Simulation summary

PBEsol predicts that the point defect Al_Zr in m-zirconia (charge -1) has a distance from Al to O (the 4th nearest O) of 2.05 Å, a stretching force constant between Al and O (the 4th nearest O) of -0.8 eV/Å², a distance from Al to O (the 5th nearest O) of 2.05 Å, a stretching force constant between Al and O (the 5th nearest O) of -1.0 eV/Å², a distance from Al to O (the 6th nearest O) of 2.12 Å and a stretching force constant between Al and O (the 6th nearest O) of -2.4 eV/Å². PBEsol predicts that the point defect Al_Hf in monoclinic hafnium oxide (space group P2_1/c) (charge +1) has a distance from Al to O (the nearest O) of 1.80 Å, a distance from Al to O (the 2nd nearest O) of 1.85 Å, a distance from Al to O (the 3rd nearest O) of 1.89 Å, a distance from Al to O (the 4th nearest O) of 1.91 Å, a distance from Al to O (the 5th nearest O) of 1.98 Å and a distance from Al to O (the 6th nearest O) of 2.45 Å.